Computed values

## Ir(MeCp)(cod) adsorbed on Ir(111), cod: 1,5-cyclooctadiene
rev-vdW-DF2 results
minimum adsorbate–surface C–Ir distance: 2.11 angstrom
length of the longest Ir-C bond within the adsorbed species: 2.35 angstrom
r_max(C–C), adsorbate-internal bonds: 1.54 angstrom
d_Ir–H of the adsorbed species: 1.94 angstrom
d_C–H of the adsorbed species: 1.27 angstrom